formula & symmetry & functional & result \\
\hline
AlRh$_{2}$La$_{2}$ & C2/c, No. 15 & r2SCAN meta-GGA & elastic constant (C11) 114 GPa; elastic constant (C12) 70.1 GPa; elastic constant (C13) 70.4 GPa; elastic constant (C22) 105 GPa; elastic constant (C23) 87.7 GPa; elastic constant (C33) 123 GPa \\
TaTiCa$_{2}$O$_{6}$ & P2$_{1}$/m, No. 11 & r²SCAN+U & elastic constant (C44) 97.6 GPa; elastic constant (C55) 98.2 GPa; elastic constant (C66) 78.4 GPa; elastic constant (C15) 4.5 GPa; elastic constant (C25) -3.9 GPa; elastic constant (C35) -2.2 GPa \\
Sc6SiP2Te3 & C2/m & r2SCAN meta-GGA & elastic constant (C44) 72.9 GPa; elastic constant (C55) 49.5 GPa; elastic constant (C66) 43.9 GPa; elastic constant (C15) 13.6 GPa; elastic constant (C25) -7.5 GPa; elastic constant (C35) -5.9 GPa \\
monoclinic TiLi$_{3}$F$_{6}$ & - & r²SCAN+U & elastic constant (C11) 84.1 GPa; elastic constant (C12) 33.1 GPa; elastic constant (C13) 31.6 GPa; elastic constant (C22) 109 GPa; elastic constant (C23) 38.2 GPa; elastic constant (C33) 84.8 GPa \\